| Formula | Symmetry | Case | Theory | Remark | Calculated minimum direct band gap [eV] |
|---|---|---|---|---|---|
| tetragonal scheelite bismuth vanadate | - | +3% biaxial strain in the (110) plane | HSE | - | 3.574 |
| SnSi3 | C2/m | - | HISS | - | 1.097 |
| Ca2 K1 P2 Rb1 | P4mm, No. 99 | - | DD-RSH-CAM | - | 2.852 |
| CaV₂O₆ (calcium metavanadate) | C2/m, No. 12 | - | HSE | - | 4.526 |
| Mo3 S3 Se1 Te2 | Cm, No. 8 | - | HISS | - | 1.352 |
| La1 Mo2 N6 Y1 | Pm, No. 6 | +1.2% uniaxial strain along [001] | mTASK | - | 1.801 |
| H1 Na3 Te1 | Pm3̄m, No. 221 | - | r²SCAN+rVV10 | - | 3.595 |
| ZnN2F2 | C2/m | at 2 GPa | vdW-DF2 | doubtful: the cell isn't fully relaxed | 4.627 |
| Ra3 Sr1 Te4 | Cmmm, No. 65 | - | mBJ | - | 2.570 |
| Al2 In3 P4 Sb1 | Imm2, No. 44 | on the lattice of In3Al2As4Sb | HSE | - | 0.876 |
| Au1 Br1 O2 Sr2 | R3̄m, No. 166 | on the lattice of Sr2AuO2Cl | r²SCANh | - | 3.564 |
| Mg3Zn2O5 | I4/mmm | - | LDA | - | 3.142 |